Computed values

With r2SCAN+D3(BJ), we obtain for Sn₄Ge₃Si₃ (Imm2, no. 44) a N(E) within ~0.4 eV of E_F of 0.061 states/eV per atom.
With GAM, we obtain for the point defect Pt_Au (next to 12 Pd) in Pd₈Au₃ (C2/m, no. 12) (site fraction 1/9) (remark: doubtful: it includes the strain energy of another functional's geometry) a substitution energy of 0.31 eV.
With DFT-r2SCAN, we obtain for the Pb₂SnSe₃ (100) surface (Cmmm, no. 65) (thickness t = 9.1 Å) an ionization energy of 4.20 eV.
Calculations on Nb substituting for Ta (10-fold site) in Ta2RuSi2 (C2/m) (1 in 12) with DFT-r2SCAN yield an a-axis lattice constant of 9.813 Å, a lattice parameter b of 3.833 Å, a c of 9.070 Å, a mean distance between the dopant and its 10 nearest neighbours of 2.775 Å and a lattice volume change on a per-atom basis of 0.072 %.
With PET-OMat-S (machine-learned potential), we obtain for the point defect Al_P⁰ in Al₆PAsSb₄ (P1, no. 1) (48-site supercell, all Δμ = 0 relative to the elemental phases) an E_form of 2.96 eV.
Calculations on MgSc₃Ni₂ (P4/mmm, no. 123) with SevenNet-l3i5 (machine-learned potential) yield an average volume per atom of 18.6 Å3/atom.
Calculations on Li₃Ca₂Sc₃ (Amm2, no. 38) with DFT-PBEsol yield an average volume per atom of 25.3 Å3/atom.
Calculations on the point defect W_Sn in rock-salt tin selenide (Fm3̄m, no. 225) (site fraction 1/16) with HSE12s (remark: doubtful: the moment doesn't fit the electron count, so bands are partly filled on this k-mesh) yield a calculated occupied-unoccupied gap of 0.000 eV, a net spin magnetisation per cell of 3 μ_B and a highest spin moment of any atom of 2.210 μ_B.
Calculations on the point defect Sn_Al in Rh₆Al₂B (Fm3̄m, no. 225) (site fraction 1/8) with OFR2 (remark: doubtful: it includes the strain energy of another functional's geometry) yield a substitution energy of 0.52 eV.
Calculations on Ga substituting for Zn (4-fold site) in Ba2Zn3In2 (C2/m) (1 in 12) with DFT-r2SCAN yield a N(E) within ~0.4 eV of E_F of 0.649 states/eV per atom.
Calculations on the (100) surface of GaAl2PSb2 (Imm2) (6.3 Å film) with DFT (LDA) yield a calculated lowest direct band-gap energy E_dir of 0.433 eV.
Calculations on the point defect Sb_Ge in double perovskite MgLa₂GeO₆ (site fraction 1/7) with HISS yield a calculated widest band gap in the vicinity of the Fermi level of 4.929 eV, a calculated occupied-unoccupied gap of 1.772 eV, a net spin magnetisation per cell of 1 μ_B and a highest spin moment of any atom of 0.246 μ_B.
With evGW0@r2SCAN, we obtain for NaAlSe₂ (I4̄2d, no. 122) a calculated electronic band gap of 4.47 eV.
Calculations on a sheet of MnSn2O2Cl2 (C2/m) (2 layers) with HSEsol (remark: not the ground state) yield a magnetization M of 0.71 μB per atom.
Calculations on the point defect Pd_Si (site 2 of 2) in orthorhombic iron disilicide (site fraction 1/16) with DFT-r2SCAN yield a substitution energy of 2.18 eV.
With DFT-r2SCAN, we obtain for the TaWMo₂C₄ (112̄0) surface (P3m1, no. 156) (thickness t = 4.4 Å) a mean distance to the closest neighbouring atom of 2.076 Å, a z_max − z_min of the slab's atomic positions of 2.840 Å and a shortest interatomic distance d_min of 2.022 Å.